compound & system & method & Fe–O(ligand) WBI & lowest Fe–H2O bond order (Wiberg) & maximum Fe–OH₂ Wiberg bond index \\
\hline
[Fe(H$_3$SiO$_4$)(H$_2$O)$_5$]⁺ in aqueous solution & octahedral, quintet, ligand bound by 1 O, protonated at O ×3; ligand, in any protonation state: silicate & ωB97M-V/SMD//B3LYP-D4 with no outer waters & 0.30 & 0.12 & 0.15 \\